Formula & Symmetry & Case & Method & Distance from V to its nearest atom (at the core, charge 0) [Å] & Löwdin charge of V (at the core, charge 0) [e] & Hirshfeld moment of V (at the core, charge 0) [μB] & Distance of its best site from the core's centre (charge 0) [Å] & Excess Voronoi volume of its best site in the clean core (charge 0) [%] \\
\hline
Si (elemental silicon) & Fd$\bar{3}$m, cubic & vanadium replacing silicon at the Shockley partial of 90° character, Burgers vector 1/6⟨112⟩, line along ⟨110⟩, glide plane (111), core structure: glide set, with the single-period reconstruction, one defect per 15.4 Å of line & r2SCAN meta-GGA & 2.43 & 0.69 & 1.34 & 0.8 & -1.2 \\